{"compound": "Nb3Ni8V", "space_group": "#71", "method": "PET-OMat-S (machine-learned potential)", "remark": "doubtful: the cell and its end members may not have kept one structure", "energy of mixing from NbNi2 and VNi2 in the I4/mmm structure [meV/atom]": 12.37}